Calculated properties

With rev-vdW-DF2, we obtain for a sheet of orthorhombic GeS (space group Pnma) (2 layers) (remark: doubtful) an energy of cleavage of 0.50 J/m². With r²SCAN+D3(BJ), we obtain for a sheet of CdI2-type MgI2 (space group P-3m1) (1 layer) an energy of cleavage of 0.19 J/m². With rev-vdW-DF2, we obtain for a 2D sheet of rhombohedral SnSb2Te4 (space group R-3m) (1 layer) (remark: doubtful) an energy of cleavage of 0.36 J/m². With PBE+D3(BJ), we obtain for a 2D sheet of CdI2-type stannic selenide (2 layers) an energy of cleavage of 0.37 J/m².